Simulation summary

We ran r2SCAN on HSE06 geometries on a complex of magnesium replacing gallium and carbon replacing oxygen (Mg$_{\mathrm{Ga}}$–C$_{\mathrm{O}}$) in beta-gallium sesquioxide (charge 0, spin 1/2, on the O site with 3 Ga at a mean 1.91 Å and the Ga site with 6 O at a mean 2.00 Å, about C1 symmetry, nucleus: Ga with 3 O at 1.83 to 1.89 Å and 1 C at 1.93 Å, 1.93 Å from the atom with the most spin) (remark: the isotropic part lacks core polarization; in a test radical the isotropic part was over 25% off the all-electron value) and found that its A$_{iso}$(⁶⁹Ga) is -110 MHz and its dipolar hyperfine coupling T(⁶⁹Ga) (A∥ = A$_{iso}$ + 2T) is 9.84 MHz.